Task: estimate the LDA result for Ag₂RbCsS₆ (C2, monoclinic) (remark: doubtful: it includes the strain energy of another functional's geometry).
Answer: alloy formation enthalpy from the C2/c parent compounds CsAgS₃ and RbAgS₃ 3.467 meV atom⁻¹

Task: estimate the optB86b-vdW result for the (1 1 0) face of Au₂IrMg₃ (P4/mmm, tetragonal) (8.8 Å film) (remark: doubtful: it includes the strain energy of another functional's geometry).
Answer: surface energy 1.41 J/m²

Task: estimate the r2SCAN result for a neutral La vacancy in BaLa4FeCu4O13 (P4/m) (46-atom cell, from the pure elements).
Answer: E_f 9.93 eV

Q: What does HSE06 give for V_Se[0] (next to 1 Ac, 2 Bi and 3 Na) in BiAcNa₂Se₄ (P2/m, monoclinic) (32-atom cell) (remark: doubtful)?
A: The calculated maximum gap around the Fermi energy is 0.977 eV.

Q: What does r2SCAN-L give for SrMgCu2 (P63/mmc)?
A: The DOS within ~0.4 eV of E_F is 0.467 states/eV per atom.

Q: What does HSE06 give for AlInSe₂ (C2/c, monoclinic)?
A: The atomic volume is 28.0 Å^3/atom.

Task: estimate the vdW-DF-C09 result for the (1 1 0) face of SrKBr₃ (Cmcm, orthorhombic) (12.6 Å film).
Answer: calculated VBM–CBM gap 4.07 eV

Task: estimate the WC result for the (0001) face of Ni₇Fe₂ (P3̄1m, trigonal) (18.1 Å film).
Answer: DOS within ~0.2 eV of E_F 1.054 states/eV per atom, near-E_F spin polarization -68.33 % and highest spin moment of any atom 2.663 μB